r²SCAN predicts that LaZn2As2 in P-3m1 has an average interband ε₂ between 800 and 2500 nm of 9.4.
r²SCAN gives V4GaAl4 in I4/mmm an average interband ε₂ between 800 and 2500 nm of 25.
r²SCAN predicts that ZrNbHgC in P-3m1 has an average interband ε₂ between 800 and 2500 nm of 29.
r²SCAN predicts that SrAuZn2Si in I4mm has an average interband ε₂ between 800 and 2500 nm of 9.3.